Computed values

Cu [Fm-3m], F-F pair (F on Cu's site), 108-site supercell; r²SCAN (remark: this method missed its lab check on indium's pairs in Cu and Ag; the two sharing one site, which wasn't tried, may be lower); binding energy of the lowest-energy configuration found (positive = attractive): 0.592 eV